DFT results

## Tl2SBr5Cl (space group I4mm)
PET-OMAD-S (machine-learned potential) results
remark: doubtful: the cell and its end members may not have kept one structure
energy of mixing from Tl2SCl6 and Tl2SBr6 in the Fm-3m structure: 2.429 meV/atom